{"formula": "I6PbTc", "sg": "C2/m, monoclinic", "xc": "r2SCAN + spin-orbit coupling", "magnetic anisotropy energy density [MJ/m³]": 1.51, "magnetocrystalline anisotropy (MCA) [meV per magnetic atom]": 3.4}
{"formula": "Ga5PtV6", "sg": "Immm, orthorhombic", "xc": "r2SCAN + spin-orbit coupling", "magnetic anisotropy energy density [MJ/m³]": 0.092, "magnetocrystalline anisotropy (MCA) [meV per magnetic atom]": 0.016}